Computed values

thermal ALD of Ir on Ir(111) from Ir(acac)3, then SiH4 (doses: 10 Pa for 2 s then 100 Pa for 10 s, with 5 s purges, acac: acetylacetonate) was studied in a mean-field microkinetic model on rev-vdW-DF2 (worse than guessing on published processes) (remark: this model missed its lab check; the model has no sink for the precursor's carbon, so any that stays limits growth; no growth of Ir, with solid Si favoured; that may be false, as this functional puts deposition too far uphill), where its net Ir atom uptake per ALD cycle at 100 °C equals 0.00 atoms/nm², its net Ir atom uptake per ALD cycle at 200 °C equals 0.00 atoms/nm², its net Ir atom uptake per ALD cycle at 300 °C equals 0.00 atoms/nm² and its net Ir atom uptake per ALD cycle at 400 °C equals 0.00 atoms/nm².
thermal ALD of IrSi on Si-terminated IrSi(011) (axes b < a < c) from IrCp(CO)2, then SiH4 (doses: 10 Pa for 2 s then 100 Pa for 10 s, with 5 s purges) was studied in a mean-field microkinetic model on RPBE//rev-vdW-DF2 (worse than guessing on published processes) (remark: this model missed its lab check; growth from the precursor alone may be false; the precursor already loosens a ligand as it lands; the model has no sink for the precursor's carbon, so any that stays limits growth; unlimited, CVD-like growth from an endless supply of gas, off the film's composition, with solid C favoured), where its net Ir atom uptake per ALD cycle at 400 °C equals 0.41 atoms/nm² and its net Si atom uptake per ALD cycle at 400 °C equals 0.68 atoms/nm².